{"formula": "tetragonal (P4mm) BaTiO₃(001) sandwiched between SrO-terminated SrRuO₃(001) electrodes under short-circuit conditions", "case": "17 cation planes thick, ending in TiO2, at -3% biaxial strain, cubic perovskite SrRuO3 strained to fit the film, abrupt single-domain model", "xc": "r2SCAN+rVV10", "remark": "the same calculation in HSE06 missed its lab check; sensitive to spin; carriers spilled into the film in r2SCAN+rVV10, so barriers and fields reflect a pinned band edge, not the interface", "n-type SBH (polarization away from the interface) [eV]": 1.45, "electron barrier height for polarization directed toward the interface [eV]": -0.02, "hole Schottky barrier height with polarization pointing away from the interface [eV]": 0.85, "φ_Bp at the interface where P points from the film into the electrode [eV]": 2.31}
{"formula": "short-circuited Mo(110)/wurtzite Al₀.₆₇Sc₀.₃₃N(0001)/Mo(110) capacitor", "case": "10 cation planes thick, ordered alloy with zigzag chains of the rarer cation, bcc Mo strained to fit the film, abrupt single-domain model", "xc": "r2SCAN+rVV10", "remark": "the same calculation in HSE06 missed its lab check", "n-type SBH (polarization away from the interface) [eV]": 1.02, "electron barrier height for polarization directed toward the interface [eV]": 1.43, "hole Schottky barrier height with polarization pointing away from the interface [eV]": 2.31, "φ_Bp at the interface where P points from the film into the electrode [eV]": 1.90}
{"formula": "tetragonal (P4mm) PbZr₀.₅Ti₀.₅O₃(001) sandwiched between SrO-terminated SrNbO₃(001) electrodes under short-circuit conditions", "case": "17 cation planes thick, ending in (Zr,Ti)O2, ordered alloy, cubic perovskite SrNbO3 strained to fit the film, abrupt single-domain model", "xc": "PBEsol on r2SCAN+rVV10 geometries", "remark": "the same calculation in HSE06 missed its lab check; sensitive to the k-mesh; carriers spilled into the film in r2SCAN+rVV10, so barriers and fields reflect a pinned band edge, not the interface", "n-type SBH (polarization away from the interface) [eV]": 0.34, "electron barrier height for polarization directed toward the interface [eV]": -0.43, "hole Schottky barrier height with polarization pointing away from the interface [eV]": 2.06, "φ_Bp at the interface where P points from the film into the electrode [eV]": 2.83}
{"formula": "Cr(111)/Pca2_1-Hf₀.₅Zr₀.₅O₂(111)/Cr(111) junction in short circuit", "case": "6 cation planes thick, ordered alloy, bcc Cr strained to fit the film, abrupt single-domain model, polarization counted from cubic fluorite", "xc": "r2SCAN+rVV10", "remark": "the same calculation in HSE06 missed its lab check; the electrode is strained by up to 6.0%; sensitive to spin", "n-type SBH (polarization away from the interface) [eV]": 1.07, "electron barrier height for polarization directed toward the interface [eV]": 1.48, "hole Schottky barrier height with polarization pointing away from the interface [eV]": 3.53, "φ_Bp at the interface where P points from the film into the electrode [eV]": 3.12}
{"formula": "shorted capacitor of monoclinic (P21/c) ZrO2 (001) between Si-ended CoSi2(001) electrodes", "case": "8 cation planes thick, clamped to the polar phase's lattice, twofold axis a along the polar phase's long axis, fluorite-type CoSi2 strained to fit the film, abrupt single-domain model", "xc": "RPBE on r2SCAN+rVV10 geometries", "remark": "the same calculation in HSE06 missed its lab check", "two-interface average electron barrier Φ_e [eV]": 0.59, "p-type SBH (average of both contacts) [eV]": 3.23}
{"formula": "(111)-oriented polar orthorhombic Hf₀.₅Zr₀.₅O₂ (space group Pca2_1) between short-circuited (0001)-oriented ruthenium electrodes", "case": "6 cation planes thick, ordered alloy, hcp Ru strained to fit the film, abrupt single-domain model, polarization counted from cubic fluorite, with Si in place of all the outermost cations at its top interface, polarized toward the top interface", "xc": "HSE06 band edges on the r2SCAN+rVV10 line-up", "remark": "this method missed its lab check; the film became distorted at an interface", "n-type SBH (polarization away from the interface) [eV]": 2.28, "electron barrier height for polarization directed toward the interface [eV]": 2.75, "hole Schottky barrier height with polarization pointing away from the interface [eV]": 3.36, "φ_Bp at the interface where P points from the film into the electrode [eV]": 2.89}
{"formula": "short-circuited Al(111)/wurtzite Al₀.₆₇Sc₀.₃₃N(0001)/Al(111) capacitor", "case": "8 cation planes thick, ordered alloy with zigzag chains of the rarer cation, fcc Al strained to fit the film, abrupt single-domain model, with 1/3 O added for each outermost cation at its top interface, polarized away from the top interface", "xc": "HSE06 band edges on the r2SCAN+rVV10 line-up", "remark": "this method missed its lab check; an electrode reconstructed", "n-type SBH (polarization away from the interface) [eV]": 2.25, "electron barrier height for polarization directed toward the interface [eV]": 1.36, "hole Schottky barrier height with polarization pointing away from the interface [eV]": 1.72, "φ_Bp at the interface where P points from the film into the electrode [eV]": 2.62}
{"formula": "W(111)/Pca2_1-ZrO₂(111)/W(111) junction in short circuit", "case": "6 cation planes thick, bcc W strained to fit the film, abrupt single-domain model, polarization counted from cubic fluorite", "xc": "TASK on r2SCAN+rVV10 geometries", "remark": "the same calculation in HSE06 missed its lab check; the electrode is strained by up to 7.2%", "n-type SBH (polarization away from the interface) [eV]": 1.09, "electron barrier height for polarization directed toward the interface [eV]": 1.26, "hole Schottky barrier height with polarization pointing away from the interface [eV]": 4.05, "φ_Bp at the interface where P points from the film into the electrode [eV]": 3.88}
{"formula": "short-circuited TiN(111)/AlN(0001)/TiN(111) capacitor with a wurtzite film and Ti-terminated electrodes", "case": "6 cation planes thick, rock-salt TiN strained to fit the film, abrupt single-domain model", "xc": "RPBE on r2SCAN+rVV10 geometries", "remark": "the same calculation in HSE06 missed its lab check; the film is so thin that its interfaces distort its middle; sensitive to spin", "n-type SBH (polarization away from the interface) [eV]": 1.87, "electron barrier height for polarization directed toward the interface [eV]": 2.13, "hole Schottky barrier height with polarization pointing away from the interface [eV]": 2.48, "φ_Bp at the interface where P points from the film into the electrode [eV]": 2.22}
{"formula": "short-circuited RuAl(110)/ZrO₂(001)/RuAl(110) capacitor with a ferroelectric Pca2_1 film", "case": "8 cation planes thick, CsCl-type RuAl strained to fit the film, abrupt single-domain model, polarization counted from cubic fluorite", "xc": "r2SCAN+rVV10", "remark": "the same calculation in HSE06 missed its lab check", "n-type SBH (polarization away from the interface) [eV]": 1.60, "electron barrier height for polarization directed toward the interface [eV]": 1.78, "hole Schottky barrier height with polarization pointing away from the interface [eV]": 2.81, "φ_Bp at the interface where P points from the film into the electrode [eV]": 2.63}
{"formula": "short-circuited Au(111)/wurtzite AlN(0001)/Au(111) capacitor", "case": "8 cation planes thick, fcc Au strained to fit the film, abrupt single-domain model", "xc": "HSE06 band edges on the r2SCAN+rVV10 line-up", "remark": "this method missed its lab check; the electrode is strained by up to 6.6%", "n-type SBH (polarization away from the interface) [eV]": 4.19, "electron barrier height for polarization directed toward the interface [eV]": 3.09, "hole Schottky barrier height with polarization pointing away from the interface [eV]": 1.45, "φ_Bp at the interface where P points from the film into the electrode [eV]": 2.55}
{"formula": "orthorhombic (Pca2_1) HfO₂(001) ferroelectric capacitor with W-terminated WN(0001) electrodes at zero bias", "case": "8 cation planes thick, NiAs-type WN strained to fit the film, abrupt single-domain model, polarization counted from cubic fluorite", "xc": "TASK on r2SCAN+rVV10 geometries", "remark": "the same calculation in HSE06 missed its lab check; the electrode is strained by up to 6.7%", "n-type SBH (polarization away from the interface) [eV]": 2.09, "electron barrier height for polarization directed toward the interface [eV]": 2.55, "hole Schottky barrier height with polarization pointing away from the interface [eV]": 3.76, "φ_Bp at the interface where P points from the film into the electrode [eV]": 3.29}
{"formula": "short-circuited TiC(001)/BaTiO₃(001)/TiC(001) heterostructure with BaTiO₃ in the tetragonal P4mm phase", "case": "16 cation planes thick, ending in TiO2 below and BaO above, rock-salt TiC strained to fit the film, abrupt single-domain model, polarized toward the top interface", "xc": "PBEsol on r2SCAN+rVV10 geometries", "remark": "the same calculation in HSE06 missed its lab check; the electrode is strained by up to 8.2%; a band edge may be pinned at the Fermi level", "n-type SBH (polarization away from the interface) [eV]": 0.64, "electron barrier height for polarization directed toward the interface [eV]": 0.21, "hole Schottky barrier height with polarization pointing away from the interface [eV]": 1.17, "φ_Bp at the interface where P points from the film into the electrode [eV]": 1.61}
{"formula": "tetragonal (P4mm) PbTiO₃(001) sandwiched between SrO-terminated SrRuO₃(001) electrodes under short-circuit conditions", "case": "17 cation planes thick, ending in TiO2, cubic perovskite SrRuO3 strained to fit the film, abrupt single-domain model", "xc": "PBEsol on r2SCAN+rVV10 geometries", "remark": "the same calculation in HSE06 missed its lab check; sensitive to spin; carriers spilled into the film in r2SCAN+rVV10, so barriers and fields reflect a pinned band edge, not the interface", "n-type SBH (polarization away from the interface) [eV]": 1.13, "electron barrier height for polarization directed toward the interface [eV]": -0.15, "hole Schottky barrier height with polarization pointing away from the interface [eV]": 0.45, "φ_Bp at the interface where P points from the film into the electrode [eV]": 1.73}
{"formula": "(001)-oriented polar orthorhombic Hf₀.₅Zr₀.₅O₂ (space group Pca2_1) between short-circuited (110)-oriented molybdenum electrodes", "case": "8 cation planes thick, ordered alloy, bcc Mo strained to fit the film, abrupt single-domain model, polarization counted from cubic fluorite, with 1/2 O removed and 1/2 F added for each outermost cation at its top interface, polarized away from the top interface", "xc": "PBEsol with a finer k-mesh on r2SCAN+rVV10 geometries", "remark": "the same calculation in HSE06 missed its lab check", "n-type SBH (polarization away from the interface) [eV]": 1.31, "electron barrier height for polarization directed toward the interface [eV]": 1.21, "hole Schottky barrier height with polarization pointing away from the interface [eV]": 2.73, "φ_Bp at the interface where P points from the film into the electrode [eV]": 2.83}
{"formula": "a shorted capacitor of wurtzite AlN (0001) between Rh(111) electrodes", "case": "8 cation planes thick, fcc Rh strained to fit the film, abrupt single-domain model", "xc": "PBEsol with a finer k-mesh on r2SCAN+rVV10 geometries", "remark": "the same calculation in HSE06 missed its lab check", "n-type SBH (polarization away from the interface) [eV]": 2.85, "electron barrier height for polarization directed toward the interface [eV]": 2.79, "hole Schottky barrier height with polarization pointing away from the interface [eV]": 1.37, "φ_Bp at the interface where P points from the film into the electrode [eV]": 1.43}
{"formula": "Au(001)/P4mm-BaTiO₃(001)/Au(001) junction in short circuit", "case": "17 cation planes thick, ending in TiO2, fcc Au strained to fit the film, abrupt single-domain model", "xc": "r2SCAN+rVV10", "remark": "the same calculation in HSE06 missed its lab check; sensitive to the k-mesh; carriers spilled into the film in r2SCAN+rVV10, so barriers and fields reflect a pinned band edge, not the interface", "n-type SBH (polarization away from the interface) [eV]": -0.08, "electron barrier height for polarization directed toward the interface [eV]": -0.25, "hole Schottky barrier height with polarization pointing away from the interface [eV]": 2.28, "φ_Bp at the interface where P points from the film into the electrode [eV]": 2.45}
{"formula": "a shorted capacitor of polar (Pca21) Hf0.5Zr0.5O2 (001) between W(110) electrodes", "case": "8 cation planes thick, ordered alloy, at +1% biaxial strain, bcc W strained to fit the film, abrupt single-domain model, polarization counted from cubic fluorite", "xc": "RPBE on r2SCAN+rVV10 geometries", "remark": "the same calculation in HSE06 missed its lab check", "n-type SBH (polarization away from the interface) [eV]": 1.41, "electron barrier height for polarization directed toward the interface [eV]": 1.69, "hole Schottky barrier height with polarization pointing away from the interface [eV]": 2.73, "φ_Bp at the interface where P points from the film into the electrode [eV]": 2.45}
{"formula": "short-circuited CoSi₂(001)/Hf₀.₅Zr₀.₅O₂(001)/CoSi₂(001) capacitor with a ferroelectric Pca2_1 film and Si-terminated electrodes", "case": "6 cation planes thick, ordered alloy, fluorite-type CoSi2 strained to fit the film, abrupt single-domain model, polarization counted from cubic fluorite", "xc": "RPBE on r2SCAN+rVV10 geometries", "remark": "the same calculation in HSE06 missed its lab check; the electrode is strained by up to 5.1%; the film is so thin that its interfaces distort its middle", "n-type SBH (polarization away from the interface) [eV]": 1.37, "electron barrier height for polarization directed toward the interface [eV]": 1.31, "hole Schottky barrier height with polarization pointing away from the interface [eV]": 2.82, "φ_Bp at the interface where P points from the film into the electrode [eV]": 2.89}
{"formula": "Pt(001)/P4mm-PbTiO₃(001)/Pt(001) junction in short circuit", "case": "17 cation planes thick, ending in PbO, fcc Pt strained to fit the film, abrupt single-domain model", "xc": "TASK on r2SCAN+rVV10 geometries", "remark": "the same calculation in HSE06 missed its lab check", "n-type SBH (polarization away from the interface) [eV]": 1.60, "electron barrier height for polarization directed toward the interface [eV]": 1.09, "hole Schottky barrier height with polarization pointing away from the interface [eV]": 0.95, "φ_Bp at the interface where P points from the film into the electrode [eV]": 1.46}
{"formula": "a shorted capacitor of polar (Pca21) HfO2 (111) between Ru(0001) electrodes", "case": "6 cation planes thick, hcp Ru strained to fit the film, abrupt single-domain model, polarization counted from cubic fluorite", "xc": "LDA on r2SCAN+rVV10 geometries", "remark": "the same calculation in HSE06 missed its lab check", "n-type SBH (polarization away from the interface) [eV]": 1.75, "electron barrier height for polarization directed toward the interface [eV]": 1.93, "hole Schottky barrier height with polarization pointing away from the interface [eV]": 2.53, "φ_Bp at the interface where P points from the film into the electrode [eV]": 2.35}
{"formula": "a shorted capacitor of polar (Pca21) Hf0.5Zr0.5O2 (111) between N-ended WN(0001) electrodes", "case": "6 cation planes thick, ordered alloy, NiAs-type WN strained to fit the film, abrupt single-domain model, polarization counted from cubic fluorite", "xc": "HSE06 band edges on the r2SCAN+rVV10 line-up", "remark": "this method missed its lab check; an electrode reconstructed", "n-type SBH (polarization away from the interface) [eV]": 2.25, "electron barrier height for polarization directed toward the interface [eV]": 2.83, "hole Schottky barrier height with polarization pointing away from the interface [eV]": 3.50, "φ_Bp at the interface where P points from the film into the electrode [eV]": 2.91}
{"formula": "short-circuited NbN(111)/Al₀.₇₅Y₀.₂₅N(0001)/NbN(111) capacitor with a wurtzite film and N-terminated electrodes", "case": "8 cation planes thick, ordered alloy with zigzag chains of the rarer cation, rock-salt NbN strained to fit the film, abrupt single-domain model", "xc": "LDA on r2SCAN+rVV10 geometries", "remark": "the same calculation in HSE06 missed its lab check; the electrode is strained by up to 7.4%; an electrode reconstructed", "n-type SBH (polarization away from the interface) [eV]": 1.94, "electron barrier height for polarization directed toward the interface [eV]": 1.66, "hole Schottky barrier height with polarization pointing away from the interface [eV]": 0.89, "φ_Bp at the interface where P points from the film into the electrode [eV]": 1.17}
{"formula": "short-circuited Co(0001)/wurtzite GaN(0001)/Co(0001) capacitor", "case": "8 cation planes thick, hcp Co strained to fit the film, abrupt single-domain model", "xc": "PBEsol on r2SCAN+rVV10 geometries", "remark": "the same calculation in HSE06 missed its lab check; an electrode reconstructed; in GaN, electron barriers came out too high and hole barriers too low", "n-type SBH (polarization away from the interface) [eV]": 0.56, "electron barrier height for polarization directed toward the interface [eV]": 1.01, "hole Schottky barrier height with polarization pointing away from the interface [eV]": 1.33, "φ_Bp at the interface where P points from the film into the electrode [eV]": 0.89}